Calculated properties

formula; case; method; remark; result
AlF₃ (aluminum trifluoride); F PKA, α-AlF₃, CN = 2 (Al), 176 atoms, 0 K, knock-on ~3° from [10-10], 49° from the closest bond, miss distance 0.3 Å to the F atom 5.0 Å in front, one MD run with 29.7 eV PKA energy; r²SCAN molecular dynamics; -; "instantaneous KE of the primary recoil (t = 30.27 fs) 3.11 eV; instantaneous KE of the primary recoil (t = 45.41 fs) 0.38 eV; instantaneous KE of the primary recoil (t = 70.15 fs) 0.07 eV; instantaneous KE of the primary recoil (t = 101.1 fs) 0.90 eV; instantaneous KE of the primary recoil (t = 151.48 fs) 0.16 eV; instantaneous KE of the primary recoil (t = 226.79 fs) 0.07 eV"
WS₂ (tungsten disulphide); S PKA, 2H polytype, coordinated by 3 W, 150-atom supercell, T = 0 K, r2SCAN+rVV10 lattice parameters, recoil direction about 3° from [10-10] and 65° from the direction to a bonded neighbor, impact parameter 1.4 Å with the W atom 3.7 Å ahead, single trajectory at a recoil energy of 24.8 eV; r²SCAN molecular dynamics; may be off, as a trajectory didn't conserve energy well; "instantaneous KE of the primary recoil (t = 3.7 fs) 23.67 eV; instantaneous KE of the primary recoil (t = 5.6 fs) 22.46 eV; instantaneous KE of the primary recoil (t = 8.55 fs) 20.19 eV; instantaneous KE of the primary recoil (t = 11.68 fs) 17.67 eV; instantaneous KE of the primary recoil (t = 17.4 fs) 13.57 eV; instantaneous KE of the primary recoil (t = 27.4 fs) 7.52 eV"